{"formula": "atomic chlorine on the Ru/Si-terminated (110) face of CsCl-structured RuSi", "case": "slab cell with a surface area of 0.97 nm²", "xc": "RPBE//rev-vdW-DF2", "remark": "not checked against measurements", "ΔEf per adsorbate at 1.0 nm^-2 vs. Cl2(g), mean [eV]": -1.22, "ΔEf per adsorbate at 3.1 nm^-2 vs. Cl2(g), mean [eV]": -1.24, "ΔEf per adsorbate at 4.1 nm^-2 vs. Cl2(g), mean [eV]": -1.28, "ΔEf per adsorbate at 5.1 nm^-2 vs. Cl2(g), mean [eV]": -1.24, "ΔEf per adsorbate at 6.2 nm^-2 vs. Cl2(g), mean [eV]": -1.23, "ΔEf per adsorbate at 7.2 nm^-2 vs. Cl2(g), mean [eV]": -1.16}